DFT results

At the DFT-r2SCAN level, LuCo3B2 (lutetium cobalt boride) in P6/mmm shows a shear modulus of 145 GPa and an elastic modulus (E) of 357 GPa.